{"formula": "Ni2PAs", "sg": "P-6m2", "case": "(11-20) surface, 7.0 Å film", "xc": "DFT-PBEsol", "work function [eV]": 5.04}
{"formula": "ZnTe", "case": "neutral vacant Zn site, 32-atom cell, Te-rich", "xc": "DFT-PBEsol", "formation energy [eV]": 1.13}
{"formula": "rhombohedral Sb2Te3", "sg": "R-3m, No. 166", "case": "neutral vacant Sb site, under -1% of biaxial strain in the (0001) plane, 35-atom cell, Sb-rich", "xc": "PET-OMat-S+D3(BJ) (machine-learned potential)", "formation energy [eV]": 1.09}
{"formula": "rhombohedral Al4AgCo", "sg": "R-3m, No. 166", "xc": "SevenNet-l3i5 (machine-learned potential)", "bulk modulus [GPa]": 102}
{"formula": "MgCd", "sg": "Pmma", "case": "(110) surface, 4.1 Å film", "xc": "DFT-PBEsol", "density of states within about 0.2 eV of the Fermi level [states/eV per atom]": 0.503}
{"formula": "hexagonal VInC2 (10-10) surface", "sg": "P6_3mc, No. 186", "case": "5.9 Å film", "xc": "DFT-PBEsol", "surface energy [J/m2]": 1.57}
{"formula": "tetragonal InAgCs2Cl4F2", "sg": "I4/mmm, No. 139", "xc": "PET-MAD-S 1.6 (machine-learned potential)", "volume [Å³/atom]": 25.9}
{"formula": "hexagonal NbTaN2", "sg": "P-6, No. 174", "case": "neutral Ta-on-Nb antisite (site 3 of 3), 36-atom cell", "xc": "DFT-PBEsol", "density of states within about 0.4 eV of the Fermi level [states/eV per atom]": 0.121}